Computed values

compound; system; theory; remark; result
Sn(NMe2)4 adsorbed on a free monolayer of MoS2; coverage 0.72 per nm², intact; r²SCAN+rVV10; not checked against measurements; ΔE_ads (negative means binding) -0.75 eV
CH3CHCH2 surface species on a RuAl(100) slab with aluminum termination; -; optB88-vdW//rev-vdW-DF2; the same calculation in rev-vdW-DF2 missed its lab check; "binding energy to the surface (negative if bound) -0.96 eV; ΔE_form (ref. CH4(g) and H2(g)) 1.85 eV"
SiH3Cl adsorbed on the fluorinated α-Al2O3(0001) surface with a bridging F density of 15.3 nm⁻²; coverage 0.73 per nm², intact; r²SCAN+rVV10; not checked against measurements; ΔE_ads (negative means binding) -0.23 eV
benzaldehyde adsorbed on bare Cu(111); coverage 1.14 per nm², intact; rev-vdW-DF2; the same calculation in r2SCAN+rVV10 missed its lab check; ΔE_ads (negative means binding) -0.64 eV
MoOI3 on Si-precovered Mo(110) (14.3 Si/nm²); 1.12 nm² cell; optB88-vdW//rev-vdW-DF2; the same calculation in rev-vdW-DF2 missed its lab check on clean surfaces; binding energy to the surface (negative if bound) -3.09 eV
Ru(PhEt)(chd) adsorbed on Ru(10-11); PhEt: ethylbenzene, chd: 1,3-cyclohexadiene; optB88-vdW//rev-vdW-DF2; the same calculation in rev-vdW-DF2 missed its lab check; "binding energy to the surface (negative if bound) -2.11 eV; reaction energy of formation from solid ruthenium, gaseous CH4 and gaseous H2 12.70 eV"
SiF2(ads) on IrSi(011) (b < a < c setting) with outermost Si layer; -; RPBE//rev-vdW-DF2; the same calculation in rev-vdW-DF2 missed its lab check; "binding energy to the surface (negative if bound) -2.31 eV; formation energy w.r.t. HF(g) + SiH4(g) + H2(g) -3.20 eV"
Zr(NMe2)4 adsorbed on bare amorphous InGaZnO4; coverage 0.86 per nm², intact; HSE06-D3//r²SCAN+rVV10; "not checked against measurements; partly dissociated, with a bond stretched by over 18%; one small patch, and a learned potential made the glass"; ΔE_ads (negative means binding) -4.26 eV
SiI2 adsorbed on Si-terminated NbSi2(10-12); -; RPBE//rev-vdW-DF2; "the same calculation in rev-vdW-DF2 missed its lab check; the surface itself rearranges; some starts fell apart, so it may be short-lived"; "binding energy to the surface (negative if bound) -1.46 eV; formation energy w.r.t. HI(g) + SiH4(g) + H2(g) -1.49 eV"
Ti(OEt)4 adsorbed on α-cristobalite SiO2(101) with 4.9 single silanols per nm²; coverage 0.61 per nm², intact; ωB97M-V//r²SCAN+rVV10; "the same calculation in r2SCAN+rVV10 missed its lab check; counts from the monomer, though the vapour can be largely dimers"; ΔE_ads (negative means binding) -1.40 eV
Ni(Me-amd)2 adsorbed on Si-terminated NiSi2(111); Me-amd: N,N'-dimethylacetamidinate; RPBE//rev-vdW-DF2; the same calculation in rev-vdW-DF2 missed its lab check; "binding energy to the surface (negative if bound) -1.86 eV; formation energy relative to Ni(s), CH4(g), NH3(g) and H2(g) 10.23 eV"
EtOH adsorbed on TiN(111), with a full layer of O in the places of the next N, and H on one O in three; coverage 1.08 per nm², intact; RPA@PBEsol//r²SCAN+rVV10; "not checked against measurements; an idealized termination"; ΔE_ads (negative means binding) -0.65 eV
N2O adsorbed at a hydroxylated wurtzite ZnO(0001) surface bearing 5.6 OH in bridging sites per nm²; coverage 0.92 per nm², intact; r²SCAN+rVV10; "not checked against measurements; the slab has an unscreened polarization field"; ΔE_ads (negative means binding) -0.35 eV
adsorbed GeH4 on β-Si3N4(0001) terminated with 6.0 F plus 6.0 NH per nm²; coverage 0.67 per nm², intact; HSE06-D3//r²SCAN+rVV10; not checked against measurements; ΔE_ads (negative means binding) -0.32 eV
SiH2 adsorbed on Si(100)-(2×1), with one OH and one H on each dimer, and every OH on the same side of the row; coverage 0.85 per nm², intact; ωB97M-V//r²SCAN+rVV10; "not checked against measurements; at best metastable, as a reacted form is lower in r2SCAN+rVV10"; ΔE_ads (negative means binding) -1.38 eV
SiH2(NHtBu)2 adsorbed on amorphous HfO2 with 6.7 OH per nm²; coverage 0.42 per nm², intact; HSE06-D3//r²SCAN+rVV10; "not checked against measurements; one small patch, and a learned potential made the glass"; ΔE_ads (negative means binding) -1.57 eV
BuSH adsorbed on bare NiSi(010), in the setting Pnma, whose b is the shortest axis; coverage 0.89 per nm², intact; vdW-DF2; "not checked against measurements; the thin slab distorts; the surface is metastable, as it has a lower form; at best metastable, as a reacted form is lower in r2SCAN+rVV10"; ΔE_ads (negative means binding) -0.67 eV
NH3 on O-precovered Ir(111) (quarter monolayer, fcc hollows, 2×2 periodicity); coverage 0.98 per nm², intact; vdW-DF2; not checked against measurements; ΔE_ads (negative means binding) -1.16 eV
Ru(EtCp)2 adsorbed on bare monoclinic ZrO2(-111); coverage 0.75 per nm², intact; HSE06-D3//r²SCAN+rVV10; not checked against measurements; ΔE_ads (negative means binding) -1.46 eV
HCHO adsorbed on a bare CoSi2(111) slab with a Si-Co-Si surface trilayer; coverage 0.91 per nm², intact; rev-vdW-DF2; not checked against measurements; ΔE_ads (negative means binding) -1.31 eV
EtCOOH adsorbed on Co(0001), with a full layer of H in fcc hollows; coverage 1.19 per nm², intact; r²SCAN+rVV10; not checked against measurements; ΔE_ads (negative means binding) -0.44 eV
pyridine adsorbed on chlorinated rutile TiO2(110), with 2.6 terminal Cl and 2.6 bridging Cl per nm²; coverage 0.87 per nm², intact; rev-vdW-DF2//r²SCAN+rVV10; "not checked against measurements; depends on the slab's thickness"; ΔE_ads (negative means binding) -1.37 eV
SiCl4 on a GaN(0001) slab with OH on three out of four top Ga atoms and H2O on the others; coverage 0.95 per nm², intact; RPA+rSE@PBEsol//r²SCAN+rVV10; "not checked against measurements; probably bound too strongly, as single excitations are large; partly dissociated, with a bond stretched by over 18%; the slab has an unscreened polarization field; the surface is metastable, as it has a lower form; at best metastable, as a reacted form is lower in r2SCAN+rVV10; a bond of the surface opens"; ΔE_ads (negative means binding) -0.53 eV
Co(iPr-dad)2 adsorbed on Al/Co-terminated CoAl(110); iPr-dad: 1,4-diisopropyl-1,4-diazabutadiene; r²SCAN+rVV10//rev-vdW-DF2; "the same calculation in rev-vdW-DF2 missed its lab check; the energy of spin polarization is rev-vdW-DF2's; the slab's lower magnetic state isn't used"; "binding energy to the surface (negative if bound) -2.05 eV; formation energy relative to Co(s), CH4(g), NH3(g) and H2(g) 15.80 eV"
SiH4 on Cl-precovered Rh(111) (6.0 Cl/nm²); 1.01 nm² cell; optB88-vdW//rev-vdW-DF2; "the same calculation in rev-vdW-DF2 missed its lab check on clean surfaces; a pose with a barely broken bond is lower; an adsorbed state may be short-lived; it may split as it lands"; binding energy to the surface (negative if bound) -1.28 eV
Hf(N(CH3)2)4 adsorbed on Hf/N-terminated HfN(100); -; r²SCAN+rVV10//rev-vdW-DF2; "the same calculation in rev-vdW-DF2 missed its lab check; the program warned about an electronic state"; "binding energy to the surface (negative if bound) -3.81 eV; formation energy relative to Hf(s), CH4(g), NH3(g) and H2(g) 2.80 eV"
HfCp(NMe2)3 adsorbed on amorphous Si2N2O with 1.7 NH2, 3.4 OH and 3.4 NH per nm²; coverage 0.85 per nm², intact; r²SCAN+rVV10; "not checked against measurements; one small patch, and a learned potential made the glass; the surface is metastable, as it has a lower form"; ΔE_ads (negative means binding) -0.98 eV
Si2Cl6 on hydroxylated rutile SnO2 (110) with 4.7 on-top OH and 4.7 bridging OH groups per nm²; coverage 0.78 per nm², intact; rev-vdW-DF2//r²SCAN+rVV10; "not checked against measurements; depends on the slab's thickness; at best metastable, as a reacted form is lower in r2SCAN+rVV10"; ΔE_ads (negative means binding) -0.47 eV
GeH4 on clean β-Ga2O3(010); coverage 0.73 per nm², intact; ωB97M-V//r²SCAN+rVV10; "not checked against measurements; the surface is metastable, as it has a lower form; at best metastable, as a reacted form is lower in r2SCAN+rVV10"; ΔE_ads (negative means binding) -0.65 eV
SiH4 on a suspended single layer of WSe2; coverage 0.66 per nm², intact; RPBE-D3//r²SCAN+rVV10; not checked against measurements; ΔE_ads (negative means binding) -0.23 eV
HCl on an AlN(0001) slab with 75% as many F as top Al atoms; coverage 1.00 per nm², intact; HSE06-D3//r²SCAN+rVV10; "not checked against measurements; the slab has an unscreened polarization field; at best metastable, as a reacted form is lower in r2SCAN+rVV10; a bond of the surface opens"; ΔE_ads (negative means binding) -1.19 eV
tBuOH adsorbed on bare W(110); coverage 0.88 per nm², intact; rev-vdW-DF2; the same calculation in r2SCAN+rVV10 missed its lab check; ΔE_ads (negative means binding) -1.02 eV